{"formula": "Au4Al", "sg": "I4/m, tetragonal", "case": "neutral hydrogen interstitial defect, 25 atoms/cell", "xc": "WC", "density of states within about 0.4 eV of the Fermi level [states/eV per atom]": 0.260}
{"formula": "Mg4In3", "sg": "P63/m, hexagonal", "case": "substitutional silicon on the indium site, Si doping level: 8.33%", "xc": "DFT-r2SCAN", "lattice constant a [Å]": 8.347, "lattice constant c [Å]": 5.312, "mean distance from the doped site to its 12 nearest neighbours [Å]": 3.138, "change in volume per atom [%]": -0.124}